Simulation summary

Compound  System  Functional  Remark  Surface stress f_xx (x along the 5.90 Å cell edge, tensile > 0) [N/m]  Transverse surface stress (90° to the 5.90 Å cell axis, tensile > 0) [N/m]  Magnitude of the surface shear stress along the 5.90 Å cell edge [N/m]
unsupported (100) slab of rutile TiO₂ (space group P42/mnm) containing 6 cation layers  2×2 slab model with a 54 Å² cross section, 3 HCl added to each of its two faces  r²SCAN+rVV10  not checked against measurements  -1.71  -1.28  0.00